## (111) surface of germanium with every outermost atom terminated by a single hydrogen atom, etch step (*Ge)3GeH + I(g) → (*Ge)3Ge• + HI(g) (I• taking H), 1.25 nm² surface cell
rev-vdW-DF2//r2SCAN+rVV10 results
remark: r2SCAN+rVV10 missed its lab check on barriers; a barrierless path may exist; a lower path may exist; no saddle was found; semilocal DFT tends to lower or remove radicals' barriers
forward barrier from the adsorbed state: 0.42 eV

## amorphous-phase SiO2, θ(F) = 4.1 nm⁻², etch step (*O)SiF3 + F(g) → *O• + SiF4(g) (F• breaking the last Si-O back bond, from the Si side; once the site has reacted with 1 HF), Si site, starting bonds (Å): F 1.56, F 1.56, F 1.57, O 1.60, cell 1.45 nm²
HSE06-D3(BJ)//r2SCAN+rVV10 results
remark: this method missed its lab check on barriers; one patch of a glass that a learned potential made; one site of one small amorphous model; semilocal DFT tends to lower or remove radicals' barriers; the surface is metastable, as it has a lower form
activation energy Ea, referenced to the adsorbed state: 0.03 eV
energy of the transition state relative to the isolated reactants: -0.02 eV
reverse reaction barrier with the products still adsorbed: 0.78 eV
max_(i<j) (Ej − Ei) along the reaction path, including desorption: 0.25 eV

## Si(110), with one H on each top Si atom, etch step (*Si)(*SiH)2Si(NH2) + H2O(g) → (*Si)(*SiH)Si(NH2)(OH) + *SiH2 (H2O breaking the Si-Si chain bond), 1.25 nm² cell
r2SCAN+rVV10 results
remark: this method missed its lab check on barriers
forward barrier from the adsorbed state: 2.13 eV
E(TS) − E(separated reactants): 1.84 eV
reverse barrier: 1.51 eV

## amorphous Si3N4 with 4.3 NH2 and 4.3 NH per nm², etch step (*N)3Si(NH2) + HF(g) + HF(g) → (*N)2SiF(NH2) + *NH + HF(g) (HF breaking the Si-N back bond, with a second HF as the proton's relay), one Si at the site coordinated before the step to N at 1.73, 1.73, 1.79 and 1.79 Å, 1.16 nm² simulation cell
RPBE//r2SCAN+rVV10 results
remark: r2SCAN+rVV10 missed its lab check on barriers; a higher saddle may lie on the way; its edge-sharing tetrahedra may be unusually reactive; one patch of a glass that a learned potential made; one site of one small amorphous model; the saddle may be that of another motion; the surface is metastable, as it has a lower form
activation energy Ea, referenced to the adsorbed state: 0.96 eV
energy of the transition state relative to the isolated reactants: -0.18 eV
reverse reaction barrier with the products still adsorbed: 1.76 eV